Computed values

formula & case & method & remark & log10 uptake rate on Mo(110) minus log10 uptake rate on SiO$_2$ at 250 °C & log10 uptake rate on Mo(110) minus log10 uptake rate on SiO$_2$ at 400 °C & log10 uptake rate on Mo(110) minus log10 uptake rate on SiO$_2$ at 550 °C \\
\hline
bare Mo(110) versus amorphous SiO2 with 4.1 OH per nm² & initial uptake of MoOCl4 after the inhibitor pyridine (100 Pa; a full layer wherever it stays), precursor at 10 Pa & transition-state theory on r2SCAN+rVV10 (no better than guessing on published processes) & this method missed its lab check on sticking probabilities; first steps on ideal surfaces, not a film's selectivity; one patch of a glass that a learned potential made; the slab has a lower form; this approach missed its lab check on selectivity; uptake on Mo(110) may be too high & 1.2 & 1.8 & 2.3 \\